First-principles data

At the r2SCAN level, a self-trapped hole polaron in calcium ferrite-type SrSc₂O₄ shows an energy gain upon self-trapping of 0.41 eV, an energy level above the valence band maximum of 1.40 eV and a lattice deformation energy of 0.99 eV.

According to r2SCAN, a self-localized electron in stannite Cu₂ZnGeSe₄ (I-42m) (remark: no self-trapped carrier was found) has an energy gain upon self-trapping of 0.00 eV.

At the r2SCAN level, a self-trapped hole polaron in AlN (F-43m) (remark: no self-trapped carrier was found) shows an energy gain upon self-trapping of 0.00 eV.

At the r²SCAN+rVV10 level, a self-trapped hole polaron in Ag₂GeTe₂S (Cmc2₁) (remark: no self-trapped carrier was found) shows an energy gain upon self-trapping of 0.00 eV.

According to r2SCAN, a self-trapped hole in Cu2CdSnSe2S2 (Fmm2) (remark: no self-trapped carrier was found) has an energy gain upon self-trapping of 0.00 eV.

According to r2SCAN, a self-trapped hole polaron in antifluorite Be₂C (remark: no self-trapped carrier was found) has an energy gain upon self-trapping of 0.00 eV.

According to r2SCAN, a self-trapped hole polaron in CaCuSF (P4/nmm) (remark: no self-trapped carrier was found) has an energy gain upon self-trapping of 0.00 eV.

According to r2SCAN, a self-trapped hole polaron in LiSi₂N₃ (Cmc2₁) has an energy gain upon self-trapping of 0.36 eV, an energy level above the valence band maximum of 1.28 eV, a lattice deformation energy of 0.92 eV and a hopping energy barrier E_hop of 0.22 eV.